Computed values

With HSE06+D3, we obtain for Ti replacing Sn in HfSnPtS<sub>6</sub> [P3m1, #156] (site fraction 1/4) a calculated largest E<sub>g</sub> near the Fermi energy of 0.944 eV and a calculated energy gap between occupied and unoccupied states of 0.944 eV.

Calculations on the neutral In vacancy (6-fold site) in AuAg<sub>4</sub>In<sub>7</sub> [Amm2, #38] (24-atom host supercell) with r2SCAN+rVV10 yield a N(E) within ~0.4 eV of E<sub>F</sub> of 0.359 states/eV per atom.

Calculations on Mn<sub>2</sub>CoO<sub>6</sub> [C2/m, #12] with HSE06+D3(BJ) (remark: not the ground state) yield a maximum local spin moment of 2.807 μ_B.

With HSE06, we obtain for a neutral Ta vacancy in TaIrCo4 [F-43m] (24-atom cell) a maximum local spin moment of 2.166 μ_B.

Calculations on AgCu<sub>8</sub> [C2/m, #12] with r2SCAN yield a unit-cell parameter a of 8.530 angstrom, a b-axis length of 7.761 angstrom, a lattice parameter c of 3.628 angstrom, a calculated density of 9.385 g/cm³, an average nearest-neighbor distance of 2.501 angstrom and an average distance between Ag and its 12 nearest neighbours of 2.625 angstrom.

With HSE06, we obtain for ordered RbO<sub>2</sub>I<sub>0.25</sub>Cl<sub>0.75</sub> [Imm2, #44] an average volume per atom of 21.5 Å³/atom.

Calculations on V substituting for W (next to 2 S and 4 Se) in W3ReSSe7 [P1] (1 in 6) with r2SCAN+D3(BJ) yield a N(E) within ~0.4 eV of E<sub>F</sub> of 0.290 states/eV per atom.

With PBEsol, we obtain for La2Rh2Pd [Immm] a lowest optical phonon frequency at Γ (imaginary shown as negative) of 60.64 cm⁻¹.